First-principles data

1. SnTiMoS$_6$ in P3m1, #156: HSE06 hybrid DFT theoretical band gap 0.0 eV
2. CaNi$_2$AlIn in I$\bar{4}$m2, #119: DFT (PBEsol) density of states within about 0.2 eV of the Fermi level 0.600 states/eV per atom